First-principles data

Ca4SSe3 in Pmmm, #47 by PBEsol => lowest zone-center optical phonon frequency (negative if imaginary) 86.49 cm-1, directionally averaged lattice thermal conductivity κ_L at room temperature 10.10 W/mK, isotopically pure lattice thermal conductivity κ_pure at room temperature, averaged over x, y and z 10.59 W/mK
PdSb2 in Pnnm, #58, -1.2% uniaxial strain along [010] by PBEsol => lowest zone-center optical phonon frequency (negative if imaginary) 69.33 cm-1
B4P3Sb in P3m1 by r2SCAN => lowest zone-center optical phonon frequency (negative if imaginary) 110.7 cm-1
Zr3CoPtNiAl3 in P-6, #174 by MACE-MPA-0 (machine-learned potential) => lowest zone-center optical phonon frequency (negative if imaginary) 99.24 cm-1